Simulation summary

When 27R-SiC (space group R3m) (+2.4% biaxial strain in the (0001) plane) is calculated with GGA-PBEsol, the hole conductivity effective mass (directional harmonic mean) is 0.508 m0, the E_strain is 20.94 meV/atom and the mean in-plane stress σ∥ (positive = tensile) is 12.96 GPa. In the lab, SiC (6H, P63mc) shows a hole mass of 1 m_e (p-type, Hall measurements).
When InGa2N3 (space group I-4m2) (uniaxial [001] strain of +1%) is calculated with GGA-PBEsol, the hole conductivity effective mass (directional harmonic mean) is 0.202 m0, the E_strain is 0.517 meV/atom and the tension-positive uniaxial stress is 1.395 GPa.
When fluorite-type BaCl2 (uniaxial [001] strain of +0.75%) is calculated with GGA-PBE (remark: doubtful), the hole conductivity effective mass (directional harmonic mean) is 1.259 m0.
We ran DFT-LDA on InGa2AlAs4 (space group Cm) (uniaxial [001] strain of -1.5%) and found that its hole conductivity effective mass (directional harmonic mean) is 0.094 m0, its E_strain is 1.778 meV/atom and its tension-positive uniaxial stress is -1.556 GPa.
We ran DFT-LDA on In3Ga2P5 (space group I-4m2) (uniaxial [100] strain of +1.2%) and found that its hole conductivity effective mass (directional harmonic mean) is 0.165 m0, its E_strain is 1.074 meV/atom and its tension-positive uniaxial stress is 1.242 GPa.
We ran GGA-PBEsol on Sn2TeO5 (space group C2/c) and found that its hole conductivity effective mass (directional harmonic mean) is 0.986 m0.
When Al4N3P (space group Pm) is calculated with optB88-vdW, the hole conductivity effective mass (directional harmonic mean) is 0.415 m0.
When Mg5S3Se2 (space group R3m) is calculated with DFT-LDA, the hole conductivity effective mass (directional harmonic mean) is 0.714 m0.
We ran GGA-PBE on Zn6STe5 (space group Cm) and found that its hole conductivity effective mass (directional harmonic mean) is 0.222 m0.
We ran GGA-PBE on Cd3HgZn2S6 (space group Cm) (+1.2% uniaxial strain along [100]) and found that its hole conductivity effective mass (directional harmonic mean) is 0.318 m0, its E_strain is 0.568 meV/atom and its tension-positive uniaxial stress is 0.702 GPa.
We ran PBE+D3(BJ) on ZrHf2S4Se2 (space group P3m1) (under biaxial strain of -1% in the (0001) plane) (remark: doubtful: the gap is so narrow that the bands may be inverted) and found that its hole conductivity effective mass (directional harmonic mean) is 0.295 m0.
We ran r2SCAN meta-GGA on Ca4SnPbO8 (space group P2/m) (remark: doubtful) and found that its hole conductivity effective mass (directional harmonic mean) is 2.056 m0.
When BP (space group F-43m) (at the lattice parameters of BAs) is calculated with r2SCAN meta-GGA, the hole conductivity effective mass (directional harmonic mean) is 0.262 m0.
We ran GGA-PBE on Y3Al2BN6 (space group P3m1) and found that its hole conductivity effective mass (directional harmonic mean) is 3.436 m0.
When In5P3As2 (space group Imm2) is calculated with r2SCAN meta-GGA, the hole conductivity effective mass (directional harmonic mean) is 0.110 m0.
When WMoTe4 (space group P-6m2) (+1% biaxial strain in the (0001) plane) is calculated with rev-vdW-DF2, the hole conductivity effective mass (directional harmonic mean) is 1.300 m0, the E_strain is 2.276 meV/atom and the mean in-plane stress σ∥ (positive = tensile) is 1.472 GPa.
When LaBi2FeO6 (space group R3) is calculated with GGA-PBEsol (remark: doubtful), the hole conductivity effective mass (directional harmonic mean) is 2.075 m0.
We ran DFT-LDA on NaAsF6 (space group Fm-3m) (remark: doubtful) and found that its hole conductivity effective mass (directional harmonic mean) is 4.578 m0.
We ran GGA-PBE on BaSrZr2O6 (space group Cmmm) and found that its hole conductivity effective mass (directional harmonic mean) is 1.285 m0.
When AlBN2 (space group P-3m1) is calculated with PBE+D3(BJ), the hole conductivity effective mass (directional harmonic mean) is 2.491 m0.
We ran GGA-PBEsol on HfSiC2 (space group P3m1) (uniaxial [0001] strain of +2%) and found that its hole conductivity effective mass (directional harmonic mean) is 0.578 m0, its E_strain is 2.532 meV/atom and its tension-positive uniaxial stress is 3.320 GPa.
We ran PW91 on Ga4AlAs5 (space group Cm) (+2% uniaxial strain along [010], other dimensions held) (remark: doubtful: the gap is so narrow that the bands may be inverted) and found that its hole conductivity effective mass (directional harmonic mean) is 0.086 m0.
We ran GGA-PBE on a sheet of AlIn4GaTe3Se3 (-0.75% biaxial strain in its plane) and found that its hole conductivity effective mass (directional harmonic mean) is 2.901 m0, its E_strain is 0.862 meV/atom and its average in-plane stress (tensile positive) is -0.504 N/m.
We ran GGA-PBEsol on ScCuTe2 (space group P3m1) (remark: doubtful: the gap is so narrow that the bands may be inverted) and found that its hole conductivity effective mass (directional harmonic mean) is 0.205 m0.